Calculated properties

Crystal & Space group & System & Theory & Remark & Lattice thermal conductivity along b at 300 K by the Boltzmann equation in a learned potential [W/(m K)] & Lattice thermal conductivity along c at 300 K by the Boltzmann equation in a learned potential [W/(m K)] \\
\hline
V$_4$SrO$_9$ & P4/n, no. 85 & temperature: 300 & Boltzmann equation in PET-OMat, on a structure that the potential relaxed and DFT didn't & without scattering by spins & 5.61 & 2.73 \\
Gd2Ge2O7 & Fd-3m & temperature: 300 & Boltzmann equation in PET-OMat, on a structure that the potential relaxed and DFT didn't & without scattering by spins & 4.22 & 4.22 \\
TaNi$_2$Bi$_3$O$_9$ & P3c1, no. 158 & temperature: 300 & Boltzmann equation in PET-OMat, on a structure that the potential relaxed and DFT didn't & without scattering by spins & 1.54 & 2.00 \\
MnMgO$_3$ ilmenite & - & temperature: 300 & Boltzmann equation in PET-OMat, on a structure that the potential relaxed and DFT didn't & without scattering by spins & 19.65 & 14.37 \\